Simulation summary

According to PBEsol, PtAg9 (Pmmm, No. 47) has a volume of 16.4 Å³ per atom.

According to r2SCAN, Nb4Ru5Pt (C2/m) has a lattice constant a of 14.40 Å, a lattice constant b of 4.170 Å, a lattice constant c of 5.473 Å, a density of 11.47 g/cm³, a mean distance to the nearest neighbour of 2.638 Å and a β of the conventional cell of 109.1 °.

According to PBEsol, Ir3Si (I4/mcm, No. 140) (under biaxial strain of -2% in the (110) plane) has a volume of 13.3 Å³ per atom.

At the vdW-DF2 level, Nb3Ni2 (P63/mmc) shows a density of states within about 0.2 eV of the Fermi level of 1.279 states/eV per atom.

According to mBJ, Sc2Sr3O6 (I4/mmm, No. 139) has a hole mass (harmonic mean over directions) of 1.500 m_e.

At the r²SCAN+rVV10 level, ordered GeTe0.5Se0.5 (P4/mmm, No. 123) shows a computed band gap of 0.00 eV.

At the mBEEF level, MoTaO5 (P4/nmm, No. 129) (remark: doubtful: a missing or small moment may come from starting with too little spin, or none) shows a computed band gap of 0.00 eV.

At the r2SCAN level, PdIn2Br4Cl2 (I4/mmm) (-1.5% uniaxial strain along [001]) shows a mean transverse strain of 0.519 %.

At the EAM (force field) level, CoPt3Ni4 (P4/mmm) shows a volume of 12.2 Å³ per atom.

At the PBEsol level, TaNbC2 (C2/m) (C2/m order) shows a volume of 11.0 Å³ per atom.

According to SCAN, VCu2CaS4 (I-42m, No. 121) (under an applied pressure of 3 GPa) has a magnetic moment of 0.12 μB per atom.

At the PBEsol level, Mn3Se4 (P6_3/m, No. 176) shows a magnetic moment of 1.21 μB per atom.

At the PET-OMat-S (machine-learned potential) level, SnCu2Pd2 (C2/m, No. 12) shows a formation energy of -0.27 eV per atom.

According to PBEsol, CdAgCuGeSe2Te2 (P1, No. 1) has a volume of 26.6 Å³ per atom.

At the PBEsol level, Al3Ga3S6TeSe2 (Cm) shows a hole mass (harmonic mean over directions) of 0.709 m_e.

At the PBEsol level, SnBa6O8 (Fm-3m, No. 225) (constrained to the Sr6SnO8 lattice) shows a shear modulus (Hill average) of 44.24 GPa, a Young's modulus (Hill average) of 121.7 GPa, an elastic constant C11 of 280.0 GPa, an elastic constant C12 of 103.2 GPa and an elastic constant C44 of 26.74 GPa.